Calculated properties

Within DFT (LDA), the Hg4ZnTe5 (100) surface (#44) (9.0 Å slab) is found to have a calculated bandgap of 0.79 eV.

A two-dimensional structure of MnBi2S2Te2 (#160) (2-layer slab) was studied in rev-vdW-DF2, where its mean NN distance equals 2.817 angstrom, its distance between the outermost atomic planes equals 23.39 angstrom and its mean layer spacing equals 13.12 angstrom.

Al4Ga2PAs2Sb3 (#6) was studied in PET-OMat-S (machine-learned potential), where its VRH shear modulus G equals 33.85 GPa, its VRH-averaged elastic modulus E equals 84.47 GPa, its maximum zone-centre vibrational frequency of the computational cell equals 384.3 1/cm, its energy relative to the composition-weighted average of Ga6PAs2Sb3 and Al6PAs2Sb3 in their Pm forms equals 6.506 meV/atom, its Hill-averaged Poisson ratio equals 0.248 and its Vickers hardness HV from an empirical formula equals 5.111 GPa.

Within hybrid DFT (HSE06), a neutral P interstitial in InGaP2 (Cm) (36-atom cell) (remark: doubtful) is found to have a total magnetization of the cell of 1 Bohr magnetons.

Within DFT-PBEsol, a Ge dopant on an Al site (next to 2 P and 2 Sb) in Ga3Al3P4Sb2 (#25) (8.33% Ge-doped) is found to have an a-axis lattice constant of 4.001 angstrom, a lattice constant b of 12.13 angstrom, a c lattice constant of 5.650 angstrom, a ⟨d⟩ from the doped site to its 4 NNs of 2.535 angstrom and an atomic volume change ΔΩ/Ω0 of 0.131 %.

Within rev-vdW-DF2, a sheet of Mg2H2O3 (P-3m1) (2 layers) is found to have a calculated bandgap of 2.48 eV.

Cs4SnTe2S2 (#35) was studied in DFT (r2SCAN) (remark: doubtful: it includes the strain energy of another functional's geometry), where its formation energy per atom equals -1.07 eV atom⁻¹.

Within rev-vdW-DF2, the (110) surface of HfZr2N3 (I4/mmm) (4.6 Å film) is found to have a calculated bandgap of 0.00 eV.